Computed values

Q: What does r2SCAN give for the C(Si)–B(Si) center in beta-Si3N4 (charge 0, C1 symmetry, local vibrational mode: the 5th highest of 5, in a phonon gap) (remark: its lab check passed, but had no case like this; may lie within the host's longitudinal optical band)?
A: The ν_harm is 754 cm⁻¹ and the harmonic wavenumber ν̃ after ¹¹B → ¹⁰B isotope substitution of the defect boron atom is 764 cm⁻¹.

Task: estimate the PBEsol at r²SCAN's lattice result for Si on Hf's site in monoclinic HfO2 in P21/c (charge 0, C1 symmetry, local vibrational mode: the highest of 2, mainly a stretch of O-Si) (remark: its lab check passed, but had no case like this).
Answer: ν_harm 903 cm⁻¹

Task: estimate the rev-vdW-DF2 result for the band of the antisymmetric deformation of SiH3 bonded to Ge (2 modes per cell) at the reacting site after the step SiH4(g) → SiH3* + H* (at the two atoms of one dimer (bare Si and bare Ge)) on Si(001)-(2×1) slab with the remaining surface sites passivated by hydrogen (2.4 nm² surface cell) (remark: the product may have lower forms).
Answer: intensity-weighted band center in the harmonic approximation 907 cm⁻¹

Q: What does rev-vdW-DF2 give for the band of the rock of NH2 bonded to Hf (one mode per cell) at the reacting site after the step O-HfCl3* + NH3 → O-HfCl2(NH2)* + HCl (earlier: HfCl4 binds at O-H and loses Cl as HCl) on α-cristobalite SiO2(101) with 4.9 single silanols per nm² (1.6 nm² cell) (remark: such values missed their lab check in r2SCAN+rVV10; the product may have lower forms)?
A: The ν̃_harm is 590 cm⁻¹.